r2SCAN predicts that Zn2SnO4 (P4122) with Ce on 6.25% of the Zn sites (1.5×10²¹ cm⁻³) (periodic array of neutral dopants, site beside 4 O, at the undoped r2SCAN lattice, site symmetry 2, no spin-orbit coupling) (remark: not checked against measurements) has a share of the conduction band edge on Ce of 1.1 % and a spin splitting of the conduction band edge (minority minus majority) of 0.009 eV.